Simulation summary

amorphous Ga-Zn oxide (Ga:Zn = 2:1), O atom (of a hydroxyl; neighbours Zn at 1.91 Å (which has 4 O), Ga at 2.03 Å (5 O); H at 0.974 Å; 0.97 Å from the defect) at interstitial H (charge +1; as a hydroxyl; nearest metals Zn at 2.4 Å, Zn at 2.5 Å, Ga at 2.6 Å, Zn at 2.7 Å and Ga at 3.0 Å) / LAK on r2SCAN geometries (remark: such values missed their lab check; a learned potential made the glass; includes a lasting rearrangement of the glass; the sign means little, as η is near 1) / quadrupole coupling C_Q of ¹⁷O 5.73 MHz / field-gradient asymmetry η 0.92
a-InGaZnO (In:Ga:Zn = 2:1:3), O atom (bonded to 2 In and 1 Zn; 3.60 Å from the defect) at interstitial H (charge +1; as a hydroxyl; nearest metals In at 2.5 Å, In at 2.7 Å, In at 2.8 Å, Zn at 2.9 Å and Zn at 3.1 Å) / DFT-r2SCAN (remark: such values missed their lab check; a learned potential made the glass) / quadrupole coupling C_Q of ¹⁷O 4.62 MHz / field-gradient asymmetry η 0.61
amorphous Ga2O3 (a-Ga2O3), O atom (bonded to 3 Ga at 1.87 to 1.90 Å), pristine structure from quench run 7 / LAK on r2SCAN geometries (remark: such values missed their lab check; a learned potential made the glass) / quadrupole coupling C_Q of ¹⁷O 6.16 MHz
amorphous Ga-Zn-O with Ga:Zn = 1:1, O atom (bonded to 1 Ga and 3 Zn; 3.26 Å from the defect) at interstitial H (charge +1; as a hydroxyl; nearest metals Ga at 2.4 Å, Zn at 2.4 Å, Ga at 3.0 Å, Zn at 3.1 Å and Zn at 3.5 Å) / HSE06 on r2SCAN geometries (remark: such values missed their lab check; a learned potential made the glass; the sign means little, as η is near 1) / quadrupole coupling C_Q of ¹⁷O -2.78 MHz
amorphous In-Ga-Zn oxide (In:Ga:Zn = 4:1:1), O atom (bonded to 3 In and 1 Zn; 2.69 Å from the defect) at interstitial H (charge -1; as H on metal; nearest metals Zn at 1.6 Å, In at 1.9 Å, Ga at 2.8 Å, In at 2.9 Å and Ga at 3.0 Å) / HSE06 on r2SCAN geometries (remark: such values missed their lab check; a learned potential made the glass; usually not the lowest form at this charge; includes a lasting rearrangement of the glass) / quadrupole coupling C_Q of ¹⁷O 3.80 MHz
amorphous In-Ga-O with In:Ga = 1:2, O atom (bonded to 1 In and 2 Ga; 3.83 Å from the defect) at an O vacancy (charge +2; the missing O was bonded to 1 In and 2 Ga; nearest metals Ga at 1.7 Å, Ga at 2.0 Å, In at 2.5 Å, Ga at 3.0 Å and Ga at 3.0 Å) / LAK on r2SCAN geometries (remark: such values missed their lab check; a learned potential made the glass) / quadrupole coupling C_Q of ¹⁷O 4.61 MHz
amorphous Ga-Zn-O with Ga:Zn = 5:1, O atom (bonded to 3 Ga; 3.58 Å from the defect) at interstitial H (charge +1; as a hydroxyl; nearest metals Ga at 2.5 Å, Ga at 2.6 Å, Ga at 3.1 Å, Ga at 3.4 Å and Ga at 3.5 Å) / HSE06 on r2SCAN geometries (remark: such values missed their lab check; a learned potential made the glass) / quadrupole coupling C_Q of ¹⁷O 3.75 MHz
a-InGaZnO (In:Ga:Zn = 2:1:2), O atom (bonded to 1 In, 1 Ga and 1 Zn; to 2 In, 1 Ga and 1 Zn without the defect; 2.66 Å from the defect) at interstitial H (charge +1; as a hydroxyl; nearest metals Zn at 2.4 Å, Zn at 2.5 Å, Zn at 2.5 Å, In at 2.6 Å and In at 3.0 Å) / DFT-r2SCAN (remark: such values missed their lab check; a learned potential made the glass; includes a lasting rearrangement of the glass) / quadrupole coupling C_Q of ¹⁷O 4.67 MHz / field-gradient asymmetry η 0.62
amorphous Ga-Zn-O with Ga:Zn = 1:2, O atom (bonded to 2 Ga and 1 Zn; 2.87 Å from the defect) at an O vacancy holding two H (charge 0; as two H on metals; the missing O was bonded to 1 Ga and 3 Zn; nearest metals Zn at 2.0 Å, Ga at 2.2 Å, Zn at 2.3 Å, Zn at 2.3 Å and Ga at 3.3 Å) / LAK on r2SCAN geometries (remark: such values missed their lab check; a learned potential made the glass) / quadrupole coupling C_Q of ¹⁷O 4.86 MHz
a-InGaZnO (In:Ga:Zn = 3:2:1), O atom (bonded to 2 In and 1 Ga; 3.43 Å from the defect) at an O vacancy holding one H (charge -1; as H on metal; the missing O was bonded to 2 In and 1 Ga; nearest metals Ga at 1.9 Å, In at 2.3 Å, In at 2.3 Å, In at 3.3 Å and In at 3.5 Å) / DFT-r2SCAN (remark: such values missed their lab check; a learned potential made the glass; it may ionize in a larger cell; metals trap two of the electrons, and in HSE06 such forms are almost never as stable as charge +1) / quadrupole coupling C_Q of ¹⁷O 4.81 MHz / field-gradient asymmetry η 0.20
amorphous In-Zn-O with In:Zn = 1:1, O atom (bonded to 3 In and 1 Zn; 2.75 Å from the defect) at interstitial H (charge +1; as a hydroxyl; nearest metals In at 2.6 Å, In at 2.7 Å, In at 2.8 Å, Zn at 3.0 Å and In at 3.1 Å) / DFT-r2SCAN (remark: such values missed their lab check; a learned potential made the glass) / quadrupole coupling C_Q of ¹⁷O -3.26 MHz / field-gradient asymmetry η 0.68
a-InGaZnO (In:Ga:Zn = 1:2:1), O atom (bonded to 2 Ga and 2 Zn; 2.84 Å from the defect) at an O vacancy holding one H (charge +1; as H on metal; the missing O was bonded to 1 In and 2 Ga; nearest metals Ga at 1.9 Å, In at 2.1 Å, Ga at 2.4 Å, Zn at 2.8 Å and In at 3.6 Å) / HSE06 on r2SCAN geometries (remark: such values missed their lab check; a learned potential made the glass) / quadrupole coupling C_Q of ¹⁷O -1.36 MHz
a-InGaZnO (In:Ga:Zn = 5:1:3), O atom (bonded to 3 In and 1 Zn at 1.90 to 2.36 Å), pristine structure from quench run 6 / LAK on r2SCAN geometries (remark: such values missed their lab check; a learned potential made the glass) / quadrupole coupling C_Q of ¹⁷O -2.32 MHz
amorphous In-Ga-O with In:Ga = 1:5, O atom (bonded to 3 Ga; 2.51 Å from the defect) at an O vacancy holding one H (charge -1; as H on metal; the missing O was bonded to 1 In and 2 Ga; nearest metals Ga at 1.6 Å, In at 1.7 Å, Ga at 2.2 Å, Ga at 3.3 Å and In at 3.4 Å) / HSE06 on r2SCAN geometries (remark: such values missed their lab check; a learned potential made the glass; metals trap two of the electrons, and in HSE06 such forms are almost never as stable as charge +1; includes a lasting rearrangement of the glass) / quadrupole coupling C_Q of ¹⁷O 4.25 MHz
amorphous In-Ga oxide (In:Ga = 2:1), O atom (bonded to 2 In and 1 Ga; 3.47 Å from the defect) at interstitial H (charge -1; as a hydroxyl; nearest metals In at 2.8 Å, In at 2.9 Å, Ga at 2.9 Å, In at 3.0 Å and In at 3.1 Å) / LAK on r2SCAN geometries (remark: such values missed their lab check; a learned potential made the glass; metals trap two of the electrons, and in HSE06 such forms are almost never as stable as charge +1; includes a lasting rearrangement of the glass) / quadrupole coupling C_Q of ¹⁷O 2.65 MHz
amorphous In-Zn-O with In:Zn = 1:3, O atom (bonded to 1 In and 3 Zn; 3.09 Å from the defect) at an O vacancy (charge 0; the missing O was bonded to 4 Zn; nearest metals Zn at 1.6 Å, Zn at 1.8 Å, Zn at 1.9 Å, Zn at 2.1 Å and Zn at 3.5 Å) / HSE06 on r2SCAN geometries (remark: such values missed their lab check; a learned potential made the glass) / quadrupole coupling C_Q of ¹⁷O 2.32 MHz